Task: estimate the r2SCAN result for Ge$_2$Ir$_4$Si$_2$Zr$_3$ [Immm].
Answer: ε$_2$ at 0.5 eV excluding the intraband (Drude) term 41, ε$_2$ at 0.75 eV excluding the intraband (Drude) term 21, ε$_2$ at 1 eV excluding the intraband (Drude) term 15, ε$_2$ at 1.25 eV excluding the intraband (Drude) term 18, ε$_2$ at 1.5 eV excluding the intraband (Drude) term 22 and ε$_2$ at 2 eV excluding the intraband (Drude) term 19

Q: What does r2SCAN give for Ga$_2$In$_2$Sc$_5$ [Cmce]?
A: The ΔE$_f$ is -0.55 eV/atom.

Q: What does r2SCAN give for PtSb [P2$_1$/m]?
A: The mean Bader basin volume V$_{Bader}$ of Pt is 20.8 Å3 and the mean Bader basin volume V$_{Bader}$ of Sb is 19.3 Å3.

Task: estimate the r2SCAN result for MgNiP [Pnma].
Answer: hyperbolic spectral bandwidth Δ(ħω) 0.02 eV and average interband ε₂ between 800 and 2500 nm 18

Q: What does r2SCAN give for NNbTi$_4$ [C2/c]?
A: The ΔE$_f$ is -0.67 eV/atom.

Task: estimate the r2SCAN result for Cu$_6$ScY$_2$ [P6/mmm].
Answer: hyperbolic spectral bandwidth Δ(ħω) 0.00 eV and average interband ε₂ between 800 and 2500 nm 42

Task: estimate the HSE06 result for C$_{18}$H$_7$F$_5$ [C2/c].
Answer: theoretical E$_g$ (direct) 2.54 eV and theoretical energy gap including spin-orbit interaction 2.50 eV

Q: What does r2SCAN give for B$_6$Mg$_2$Mn [Pbam]?
A: The maximum spin moment within an atomic sphere is 2.18 μB and the E(best non-AM order) − E(best AM order) is -56 meV per magnetic atom.

Task: estimate the r²SCAN+rVV10 result for GdSbSe [P4/nmm].
Answer: ΔE$_f$ -1.57 eV/atom

Q: What does r2SCAN give for K$_2$LiPb$_4$Rb [Cmcm]?
A: The rubidium 4p occupation number per atom is 6.0, the occupied Rb 4p band centre relative to the VBM is -12.98 eV, the potassium 3p occupation number per atom is 6.0, the occupied K 3p band centre relative to the VBM is -15.74 eV, the lead 6s occupation number per atom is 1.7 and the occupied Pb 6s band centre relative to the VBM is -8.24 eV.

Task: estimate the r2SCAN result for Co21In2B6 [Fm-3m].
Answer: mean Bader basin volume V$_{Bader}$ of Co 10.4 Å3, mean Bader basin volume V$_{Bader}$ of In 14.2 Å3 and mean Bader basin volume V$_{Bader}$ of B 7.6 Å3

Q: What does r2SCAN give for F$_6$GaLiSi [P312]?
A: The ΔE(VB1–VB2) is 2.21 eV.

Q: What does r²SCAN+rVV10 shifted to the HSE06 gap give for BaZnSe2 [Pnma]?
A: The long-wavelength refractive index is 2.33, the high-frequency dielectric constant ε$_∞$ is 5.44, the optical constant n at 589 nm is 2.47, the Δn(λ → ∞) is 0.039, the Δn at 589 nm is 0.052 and the Abbe number is 13.

Task: estimate the r2SCAN result for Ca$_2$LaY [P4mm].
Answer: reflectivity at 450 nm 62 %, reflectivity at 550 nm 63 %, reflectivity at 633 nm 61 % and reflectivity at 650 nm 61 %

Q: What does r2SCAN give for Pd$_2$Pt$_7$Sr$_3$ [R$\bar{3}$m] (remark: metallic, and in good metals electrons carry most of the heat)?
A: The B/G is 2.38, the P-wave velocity V$_P$ is 4.10 km/s, the S-wave velocity V$_S$ is 2.13 km/s, the average speed of sound is 2.38 km/s, the Debye temperature θ$_D$ is 265 K and the minimum phonon thermal conductivity is 0.65 W/(m·K).

Task: estimate the r²SCAN+rVV10 result for AsFrHg [P6$_3$/mmc].
Answer: ΔE$_f$ -0.41 eV/atom